| Compound | Case | Theory | Remark | Result |
|---|---|---|---|---|
| V_O-2H complex in a-InGaZnO with In:Ga:Zn = 2:1:2 | mean value over the sites | HISS | a learned potential made the glass; not checked against measurements; a larger cell would probably lower r2SCAN's barrier at some sites | minimum activation barrier for one-step conversion of two M–H bonds to one M–H bond and one O–H bond at charge 0 1.45 eV; lowest activation energy Ea for forming H2 from two metal–hydrogen bonds in one step (charge 0) 1.82 eV |
| O vacancy holding one H in amorphous In-Zn oxide (In:Zn = 1:1) | mean value over the sites | DD-PBE0 | a learned potential made the glass; not checked against measurements; in r2SCAN it would probably ionise first at some sites | lowest single-hop barrier from metal-bound H to hydroxyl, charge state +1 1.25 eV |
| O vacancy holding two H in amorphous In-Ga oxide (In:Ga = 3:1) | mean value over the sites | DD-PBE0 | a learned potential made the glass; not checked against measurements; in r2SCAN it would probably ionise first at some sites; a larger cell would probably lower r2SCAN's barrier at most sites | minimum activation barrier for one-step conversion of two M–H bonds to one M–H bond and one O–H bond at charge 0 1.18 eV |
| interstitial H in amorphous In-Ga-Zn oxide (In:Ga:Zn = 3:2:1) | mean over sites | HISS | a learned potential made the glass; not checked against measurements; only 14 of 32 sites gave a value; in r2SCAN it would probably ionise first at some sites; a larger cell would probably lower r2SCAN's barrier at some sites | lowest single-hop barrier from metal-bound H to hydroxyl, charge state -1 1.13 eV |
| H at an interstitial site in amorphous In-Ga-Zn oxide (In:Ga:Zn = 1:4:1 at. ratio) | mean value over the sites | HSE06 (relaxed in HSE06) | a learned potential made the glass; not checked against measurements; in r2SCAN it would probably ionise first at some sites; a larger cell would probably lower r2SCAN's barrier at some sites | lowest single-hop barrier from metal-bound H to hydroxyl, charge state -1 1.23 eV |
| pair of hydrogen atoms in a single oxygen vacancy in a-InGaZnO4 at a low density of 4.75 g/cm³ | mean value over the sites | r²SCAN | a learned potential made the glass; not checked against measurements | minimum single-hop migration barrier of H among metal sites, q = 0 0.65 eV |
| H at an interstitial site in amorphous In-Ga-Zn oxide (In:Ga:Zn = 1:3:2 at. ratio) | mean value over the sites | HSE | a learned potential made the glass; not checked against measurements | lowest single-hop barrier for proton transfer to another O, charge +1 0.70 eV |
| V_O-2H complex in a-InGaZnO with In:Ga:Zn = 1:2:1 | mean value over the sites | HSE | a learned potential made the glass; not checked against measurements; a larger cell would probably lower r2SCAN's barrier at some sites | lowest activation energy Ea for forming H2 from two metal–hydrogen bonds in one step (charge 0) 1.26 eV |
| an O vacancy in amorphous In-Ga-Zn oxide (In:Ga:Zn = 1:1:2) | mean over sites | DD-PBE0 | a learned potential made the glass; not checked against measurements | lowest single-hop barrier, charge +2, vacancy moving 0.71 eV |
| amorphous gallium zinc oxide (Ga:Zn = 1:2 in atomic ratio) with interstitial hydrogen | local coordination 2 Zn, mean of 12 sites | HSE | a learned potential made the glass; not checked against measurements; in r2SCAN it would probably ionise first at some sites; a larger cell would probably lower r2SCAN's barrier at some sites | lowest single-hop barrier from metal-bound H to hydroxyl, charge state -1 1.30 eV |
| O vacancy holding two H in amorphous In-Zn oxide (In:Zn = 1:2) | mean value over the sites | HSE | a learned potential made the glass; not checked against measurements | minimum single-hop migration barrier of H among metal sites, q = 0 0.69 eV |
| one H substituting for O in amorphous In-Ga-Zn oxide (In:Ga:Zn = 3:1:1) | mean value over the sites | HSE06 (relaxed in HSE06) | a learned potential made the glass; not checked against measurements; in r2SCAN it would probably ionise first at some sites | lowest single-hop barrier from metal-bound H to hydroxyl, charge state +1 1.14 eV; minimum single-hop migration barrier of H among metal sites, q = +1 1.39 eV |
| H at an interstitial site in amorphous In-Ga-Zn oxide (In:Ga:Zn = 4:2:3 at. ratio) | mean value over the sites | DD-PBE0 | a learned potential made the glass; not checked against measurements; only 10 of 24 sites gave a value; a larger cell would probably lower r2SCAN's barrier at most sites | lowest single-hop barrier from metal-bound H to hydroxyl, charge state -1 1.20 eV |
| missing oxygen atom in amorphous In-Zn oxide with an In-to-Zn atomic ratio of 5:1 | site-averaged (3 sites), O site coordinated by 3 In + 1 Zn | HSE | a learned potential made the glass; not checked against measurements | lowest single-hop barrier, charge +2, vacancy moving 0.58 eV |
| oxygen vacancy in amorphous In–Ga–Zn–O (In:Ga:Zn = 1:3:6) | mean value over the sites | r²SCAN | a learned potential made the glass; not checked against measurements | lowest single-hop barrier, charge +2, vacancy moving 0.68 eV |
| H at an interstitial site in amorphous In-Ga-Zn oxide (In:Ga:Zn = 2:1:3 at. ratio) | mean value over the sites | r²SCAN | a learned potential made the glass; not checked against measurements | lowest single-hop barrier for proton transfer to another O, charge +1 0.54 eV |